HSE03 run on Fe3Co4NiB4 (No. 38) finished: density of states within about 0.4 eV of the Fermi level = 0.335 states/eV per atom, spin polarisation near the Fermi level = -32.29 %, largest spin moment on one atom = 2.882 μB
r2SCAN run on Ta2Co2Al(100) surface (No. 127), 13.6 Å film finished: density of states within about 0.2 eV of the Fermi level = 0.708 states/eV per atom
TM run on MgCdSeTe(010) surface (No. 9), 4.4 Å film finished: ionization potential = 5.92 eV
r2SCAN run on SrCd2(110) surface (No. 74), 4.3 Å film finished: work function = 2.88 eV